Computed values

Y₂GeMoO₈ (No. 82); MACE-MPA-0 (machine-learned potential); highest Γ-point phonon frequency of the simulation cell 847.5 cm^-1